| formula | case | functional | remark | initial-state O 1s binding-energy shift (relative to its element's mean in the defect-free film) [eV] | initial-state O 1s binding-energy shift (relative to the same atom without the defect) [eV] |
|---|---|---|---|---|---|
| low-density amorphous structure of InGaZnO₄ at 5.24 grams per cubic centimetre | O atom (bonded to 1 Ga and 2 Zn; 2.85 Å from the defect) at interstitial H (charge -1; as a hydroxyl; nearest metals Zn at 2.4 Å, Zn at 2.4 Å, Ga at 2.7 Å, In at 3.0 Å and Zn at 3.4 Å) | r2SCAN | not checked against measurements; a learned potential made the glass; metals trap two of the electrons, and in HSE06 such forms are almost never as stable as charge +1; includes a lasting rearrangement of the glass; without the cell's charged background, about 0.2 eV higher per unit of positive charge; with the core hole its sign may differ | -0.60 | -0.46 |